At the SevenNet-l3i5 (machine-learned potential) level, a neutral B-site vacancy (site 2 of 2) in GaB4P5 (Imm2) (vs. pure elements, 30 atoms/cell) shows an E_f of 2.33 eV.